r²SCAN run on rhombohedral C4 Nb1 Zr3 (space group #166) finished: volume = 13 Å³/atom